Simulation summary

When AgAuBi6 (space group R-3) is calculated with r2SCAN+rVV10, the optical absorption per unit volume of a small spherical particle in water between 400 and 700 nm is 9.6 μm²/μm³ and the optical absorption per unit volume of a small spherical particle in water between 700 and 1350 nm is 2.4 μm²/μm³. When GeS (space group Amm2, orthorhombic) is calculated with r2SCAN+rVV10, the optical absorption per unit volume of a small spherical particle in water between 400 and 700 nm is 6.0 μm²/μm³ and the optical absorption per unit volume of a small spherical particle in water between 700 and 1350 nm is 0.89 μm²/μm³. When Rb₂SbBr₆ (space group Fm3̄m, cubic) is calculated with r2SCAN+rVV10, the optical absorption per unit volume of a small spherical particle in water between 400 and 700 nm is 3.1 μm²/μm³ and the optical absorption per unit volume of a small spherical particle in water between 700 and 1350 nm is 0.75 μm²/μm³. We ran DFT (r2SCAN) on CaPd₃Rh₄O₁₂ (space group Im3̄, cubic) and found that its optical absorption per unit volume of a small spherical particle in water between 400 and 700 nm is 12 μm²/μm³ and its optical absorption per unit volume of a small spherical particle in water between 700 and 1350 nm is 6.3 μm²/μm³. We ran DFT (r2SCAN) on Fe2ZnGa (space group P4/mmm) and found that its optical absorption per unit volume of a small spherical particle in water between 400 and 700 nm is 12 μm²/μm³ and its optical absorption per unit volume of a small spherical particle in water between 700 and 1350 nm is 5.9 μm²/μm³. When Ba₃RhBi (space group Pm3̄m, cubic) is calculated with r2SCAN+rVV10, the optical absorption per unit volume of a small spherical particle in water between 400 and 700 nm is 17 μm²/μm³ and the optical absorption per unit volume of a small spherical particle in water between 700 and 1350 nm is 4.7 μm²/μm³. When BaLa₅Se₆ (space group C2/m, monoclinic) is calculated with r2SCAN+rVV10, the optical absorption per unit volume of a small spherical particle in water between 400 and 700 nm is 24 μm²/μm³ and the optical absorption per unit volume of a small spherical particle in water between 700 and 1350 nm is 28 μm²/μm³. When BaSn₄ (space group Cmcm, orthorhombic) is calculated with DFT (r2SCAN), the optical absorption per unit volume of a small spherical particle in water between 400 and 700 nm is 13 μm²/μm³ and the optical absorption per unit volume of a small spherical particle in water between 700 and 1350 nm is 3.1 μm²/μm³. When HfTiCSe (space group R3m) is calculated with DFT (r2SCAN), the optical absorption per unit volume of a small spherical particle in water between 400 and 700 nm is 13 μm²/μm³ and the optical absorption per unit volume of a small spherical particle in water between 700 and 1350 nm is 5.9 μm²/μm³. When cubic perovskite BaGeO3 (space group Pm-3m) is calculated with DFT (r2SCAN), the optical absorption per unit volume of a small spherical particle in water between 400 and 700 nm is 4.1 μm²/μm³ and the optical absorption per unit volume of a small spherical particle in water between 700 and 1350 nm is 3.0 μm²/μm³. We ran r2SCAN+rVV10 on Y₆SiTe₅ (space group C2/m, monoclinic) and found that its optical absorption per unit volume of a small spherical particle in water between 400 and 700 nm is 13 μm²/μm³ and its optical absorption per unit volume of a small spherical particle in water between 700 and 1350 nm is 17 μm²/μm³. We ran DFT (r2SCAN) on BaSrCuGeSi₂ (space group Fmmm, orthorhombic) and found that its optical absorption per unit volume of a small spherical particle in water between 400 and 700 nm is 11 μm²/μm³ and its optical absorption per unit volume of a small spherical particle in water between 700 and 1350 nm is 5.3 μm²/μm³. When B2 TiCo (space group Pm-3m) is calculated with DFT (r2SCAN), the optical absorption per unit volume of a small spherical particle in water between 400 and 700 nm is 7.3 μm²/μm³ and the optical absorption per unit volume of a small spherical particle in water between 700 and 1350 nm is 6.2 μm²/μm³. When Sr₂Au₄ZnGe₃ (space group P4̄m2, tetragonal) is calculated with DFT (r2SCAN), the optical absorption per unit volume of a small spherical particle in water between 400 and 700 nm is 22 μm²/μm³ and the optical absorption per unit volume of a small spherical particle in water between 700 and 1350 nm is 6.6 μm²/μm³. When ZrPd₅ (space group C2/m, monoclinic) is calculated with DFT (r2SCAN), the optical absorption per unit volume of a small spherical particle in water between 400 and 700 nm is 11 μm²/μm³ and the optical absorption per unit volume of a small spherical particle in water between 700 and 1350 nm is 4.4 μm²/μm³. When NbNi2Ir (space group P4/mmm) is calculated with DFT (r2SCAN), the optical absorption per unit volume of a small spherical particle in water between 400 and 700 nm is 7.1 μm²/μm³ and the optical absorption per unit volume of a small spherical particle in water between 700 and 1350 nm is 1.9 μm²/μm³.